Simulation summary

compound, space group, method, incompressibility [GPa]
ordered Hf0.25Zr0.75N, "Pm-3m, no. 221", GGA-PBEsol, 274